DFT results

1. Sc4Nb3Se (space group Cmmm): r2SCAN+SOC DOS near EF (about ±0.2 eV) 0.943 states/eV per atom